B2GP-PLYP-D3(BJ)//ωB97X-D3(BJ) gives the gas-phase ion-pair formation e⁻ + EtSH → CH3CHSH⁺ + H⁻ + e⁻ (parent molecule: ethanethiol) (remark: not checked against measurements) an Eth (thermochemical, 0 K) of 10.24 eV. rev-vdW-DF2 predicts that C2H2* → 2 CH* on N-precovered Rh(111) (4.0 N/nm²) (simulation cell of 1.01 nm² in the surface plane) (remark: not checked against measurements) has an energy of reaction with all species adsorbed separately of -0.14 eV. RPBE predicts that the Si adatom on Ru/Si-terminated Pnma Ru2Si(100) (ideal cut, lowest-energy termination) (remark: the same calculation in r2SCAN missed its lab check on pure metals' adatoms; this ideal face wouldn't be stable in equilibrium) has a migration energy Em for motion along [010] of 1.21 eV and a migration barrier across [010] of 1.39 eV. scalar-relativistic LDA predicts that an isolated pair of neutral Cd and In atoms (lowest electronic state found, spin-unrestricted) (remark: unlike r2SCAN's) has a difference between the numbers of majority- and minority-spin electrons at 0.5 Å of 3 and a difference between the numbers of majority- and minority-spin electrons at 1.5 Å of 1.